{"compound": "amorphous InGaZnO4", "system": "O atom (bonded to 2 In and 2 Zn; 2.75 Å from the defect) at interstitial H (charge +1; as a hydroxyl; nearest metals Zn at 2.3 Å, In at 2.5 Å, In at 2.6 Å, Ga at 2.8 Å and Zn at 3.0 Å)", "method": "r²SCAN", "remark": "such values missed their lab check; a learned potential made the glass; the sign means little, as η is near 1", "quadrupole coupling C_Q of ¹⁷O [MHz]": -2.08, "field-gradient asymmetry η": 0.91}